DFT results

Compound, Symmetry, Functional, Result
Nb3Si2, P4/mbm, r²SCAN, nearest neighbours (Si–Si) 2.42 Å; nearest neighbours (Nb–Si) 2.59 Å
Zr2CuN, Cmcm, r²SCAN, shear modulus 75.8 GPa; Young's modulus 197 GPa; Poisson ratio 0.30; density 7.22 g/cm³; hydrostatic bulk modulus 165 GPa; universal anisotropy index 1.0